Compound, Space group, Functional, "Rms displacement at 298 K (Si, a) [Å]", "Rms displacement at 298 K (Si, b) [Å]", "Rms displacement at 298 K (Si, c) [Å]"
magnesium tin silicide (Mg6Sn2Si), #71, r2SCAN, 0.091, 0.090, 0.089